{"formula": "KGaCl3", "sg": "P21/c", "xc": "r2SCAN+rVV10", "electron mass (at 14° from the normal to the ab plane) [m_e]": 2.0, "electron mass (along b) [m_e]": 6.2, "electron mass (at 14° from a) [m_e]": 9.9}